Simulation summary

At the r²SCAN+rVV10 level, a surface Pd atom (bonded to 9 Pd, and to C and Mo of the adsorbate; 0.1 Å above the adsorbate-free surface's top heavy atom) beside intact adsorbed Mo(CO)6 on clean (111) surface of palladium (adsorbate coverage of 0.95 per nm²) (remark: at best metastable, as a reacted form is lower) shows a shortest bond length Pd-Pd of 2.71 Å, a longest bond length Pd-Pd of 2.92 Å, a bond length Pd-C (to the adsorbate) of 2.03 Å and a bond length Pd-Mo (to the adsorbate) of 2.83 Å.